{"compound": "CdZrCSe", "space_group": "P3m1", "system": "+1% strain applied along the [0001] axis", "method": "PBE", "mean lateral strain ε_lat [%]": -0.162}
{"compound": "BaFe2TiO6", "space_group": "R3", "system": "+2% uniaxial strain along [0001]", "method": "r²SCAN", "mean lateral strain ε_lat [%]": -0.422}
{"compound": "TaSi₂C₃", "space_group": "P3m1", "system": "+3% strain applied along the [0001] axis", "method": "PBEsol", "mean lateral strain ε_lat [%]": -0.502}
{"compound": "Ga₅AlN₆", "space_group": "P3m1", "system": "+0.5% strain applied along the [11-20] axis", "method": "PBEsol", "mean lateral strain ε_lat [%]": -0.126}
{"compound": "CaPbNb2O6", "space_group": "Amm2", "system": "-4.5% uniaxial strain along [100]", "method": "PBEsol", "mean lateral strain ε_lat [%]": 1.443}
{"compound": "hexagonal Mo₅Si₃", "system": "-2% strain applied along the [0001] axis", "method": "r²SCAN", "mean lateral strain ε_lat [%]": 0.545}
{"compound": "CaMg₂Sb₂", "space_group": "P-3m1", "system": "+1% strain applied along the [11-20] axis", "method": "PBE", "mean lateral strain ε_lat [%]": -0.255}
{"compound": "PbSnCTe", "space_group": "R3m", "system": "+2% strain applied along the [11-20] axis", "method": "rev-vdW-DF2", "mean lateral strain ε_lat [%]": -0.659}
{"compound": "InAl₄P₂As₃", "space_group": "R3m", "system": "+1% strain applied along the [0001] axis", "method": "PBEsol", "mean lateral strain ε_lat [%]": -0.217}
{"compound": "Si₂CGe", "space_group": "R3m", "system": "+0.75% strain applied along the [11-20] axis", "method": "PBE", "mean lateral strain ε_lat [%]": -0.121}
{"compound": "VPt3Se8", "space_group": "P-3m1", "system": "-2% uniaxial strain along [1-100]", "method": "PBE+D3(BJ)", "mean lateral strain ε_lat [%]": 0.759}
{"compound": "ordered Cd₀.₅Zn₀.₅Se", "space_group": "P3m1", "system": "+1.5% strain applied along the [0001] axis", "method": "PBEsol", "mean lateral strain ε_lat [%]": -0.498}
{"compound": "CePbGa₂O₆", "space_group": "R32", "system": "-1.5% strain applied along the [0001] axis", "method": "PBE", "mean lateral strain ε_lat [%]": 0.321}
{"compound": "HfZr₂Ti₂N₅", "space_group": "R-3m", "system": "-2% strain applied along the [0001] axis", "method": "PBEsol", "mean lateral strain ε_lat [%]": 0.620}
{"compound": "In₄Al₂As₃Sb₃", "space_group": "P3m1", "system": "-0.8% strain applied along the [11-20] axis", "method": "PBEsol", "mean lateral strain ε_lat [%]": 0.242}
{"compound": "wurtzite BP", "space_group": "P63mc", "system": "+1.5% uniaxial strain along [11-20]", "method": "PBE", "mean lateral strain ε_lat [%]": -0.135}